| Compound | Case | Functional | Remark | Ti 2p3/2 relative binding energy (substrate line set to zero) [eV] |
|---|---|---|---|---|
| clean TiN(100) surface | surface Ti atom (bonded to 5 N, and to Cl of the adsorbate; 0.1 Å below the adsorbate-free surface's top heavy atom; one of 3 alike) beside reacted SiCl4 (split into Cl3Si (on Ti) and Cl (on Ti)), θ = 0.86 nm⁻² | PBEsol ΔSCF on r²SCAN+rVV10 geometries | its lab check passed, but had no case like this; other products may be lower | 0.20 |